Simulation summary

Q: What does r2SCAN give for cubic C (Fd-3m) (under uniaxial tension along [210], all other stress components relaxed) (remark: not checked against measurements; approximate; only a few wavevectors were tested)?
A: The true stress at the first instability (an elastic one) is 126.8 GPa and the engineering tensile strain at the first instability is 19.9 %.

Task: estimate the r2SCAN result for WSi2 (I4/mmm) (C11b structure, in compression along [001], other stresses relaxed) (remark: not checked against measurements; approximate; only a few wavevectors were tested).
Answer: true stress at the first instability (by a soft phonon) 146.6 GPa and engineering compressive strain at the first instability 16.0 %

Q: What does r2SCAN give for MoSi2 (I4/mmm) (C11b structure, under a constant hydrostatic pressure of 8 GPa, in tension along [100], other stresses relaxed, stress and strain counted from the hydrostatic state) (remark: not checked against measurements; approximate; only a few wavevectors were tested)?
A: The true stress at the first instability (by a soft phonon) is 42.6 GPa and the engineering tensile strain at the first instability is 14.7 %.

Task: estimate the r2SCAN result for cubic Si (Fd-3m) ([100] tensile test at a constant confining pressure of 8 GPa, other stresses relaxed, stress and strain measured from the hydrostatically compressed state) (remark: not checked against measurements; approximate; only a few wavevectors were tested).
Answer: true stress at the first instability (an elastic one) 31.7 GPa and engineering tensile strain at the first instability 20.4 %